First-principles data

compound  symmetry  method  mean atomic volume [A^3/atom]
SrPbTi2O6  Fm-3m  PET-OMAD-S (machine-learned potential)  11.9